[r²SCAN on r²SCAN+rVV10 geometries] uncovered (111) face of platinum, surface Pt atom (bonded to 9 Pt, and to C of the adsorbate; 0.2 Å above the adsorbate-free surface's top heavy atom; one of 2 alike) beside reacted InMe3 (split into CH3In (on Pt) and 2 × CH3 (on Pt)), adsorbate coverage of 0.94 per nm² (remark: other products may be lower): atoms-in-molecules (AIM) charge on Pt in the ground state = 0.07 e, Bader charge on Pt in the core-hole state, including the charge of the hole = 0.09 e